Calculated properties

AgCuGa₂Se₄ (I4̄, No. 82) | r²SCAN | elastic constant C44 31.95 GPa | ν_H 0.332 | longitudinal sound speed in the polycrystalline material 4.143 km s⁻¹ | transverse wave speed c_T in a polycrystalline solid 2.079 km s⁻¹ | θ_D from the mean sound velocity 243.1 K
WMo₁₁ (Immm, No. 71), neutral Va_Mo (site 1 of 5), supercell of 24 atoms | HSE06 | density of states within about 0.4 eV of the Fermi energy 0.532 states/eV per atom
Nb₂Ru(001) surface (I4/mmm, No. 139), film thickness 9.6 Å | PBEsol | electron work function 4.13 eV
Zr₅RuFe₄(101) surface (P4/mmm, No. 123), film thickness 12.4 Å | PBEsol | avg. NN distance r_NN 2.642 angstrom | film thickness (nucleus to nucleus) 11.70 angstrom | smallest interatomic separation 2.545 angstrom